Calculated properties

* Nb3W (110) [Fm-3m]: PBEsol work function Φ 4.62 eV